Simulation summary

Compound, Space group, System, Method, Remark, Electron-phonon resistivity at 300 K [micro-ohm cm]
NiSr₂Si₃, "Pmm2, #25", -, r2SCAN, -, 29.5
Ni₂Zr₂Si, "Immm, #71", -, PBEsol, -, 50.5
AgTaW2Mo4, P4/mmm, -, PBEsol, -, 24.8
Si7C, Amm2, -3% biaxial strain in the (010) plane, PBEsol, -, 50.3
CuNiSr₂, "R3m, #160", using the Sr₂AuCu cell parameters, PBEsol, -, 16.6
Al₂Mo₃Nb₃, "R32, #155", using the W₃Mo₃Al₂ cell parameters, PBEsol, -, 74.2
CuAgLa₂Si₂, "P-6m2, #187", -, r2SCAN, doubtful, 60.2
PdNiAgIn2, P3m1, at 8 GPa, r2SCAN, -, 9.3
CuPd₂Mg₃, "P4/mmm, #123", -, r2SCAN, -, 5.8
Zn₂PdTi, "F-43m, #216", -, r2SCAN, -, 44.7
SnZrScC, "P6₃mc, #186", -, r2SCAN, -, 17.7
TaNbCSn, "P-3m1, #164", using the VNbCSn cell parameters, PBEsol, -, 12.2
AgAuZr₂, "Pmm2, #25", -, PBEsol, -, 37.4
Mo₂WZr, "Fm-3m, #225", -, r2SCAN, -, 7.5
CoIrW₂, "I4/mmm, #139", -, r2SCAN, -, 8.2
InAg₂Ba₂, "Immm, #71", -, r2SCAN, -, 56.4